Mg2Ga2N (magnesium gallium nitride) (space group #164) was studied in r2SCAN+rVV10, from the optical spectrum, where its Drude plasma frequency equals 6.20 eV.